{"compound": "Ga dangling bond (backed by two As and one O) with Mg in place of the Ga near the interface of Al2O3 on Ga-terminated GaAs(001)", "system": "depth 0.7 Å in GaAs from interface 1, upper cation-terminated GaAs(001)/Al₂O₃ interface", "method": "TASK", "remark": "one site in one model; shallow levels aren't counted; the defect moves or rebonds away from this site", "thermodynamically stable charge state for all Fermi levels in the GaAs gap [e]": 0.00}
{"compound": "As dangling bond bonded to three Ga in the HfO₂/GaAs(110) interfacial region", "system": "1.1 Å into GaAs from interface 2, bottom GaAs (110) face / HfO₂", "method": "r2SCAN", "remark": "one site in one model; shallow levels aren't counted", "thermodynamically stable charge state for all Fermi levels in the GaAs gap [e]": -1}